DFT results

rev-vdW-DF2 predicts that the reaction CH3OH* → CH2OH* + H* on Ru(10-15) precovered with 1.2 dmpd per nm² (1.69 nm² cell, dmpd: 2,4-dimethylpentadienyl) (remark: this method missed its lab check on clean surfaces' barriers) has an activation barrier from the adsorbed reactant of 0.53 eV and a reverse activation barrier from the separately adsorbed products of 0.87 eV.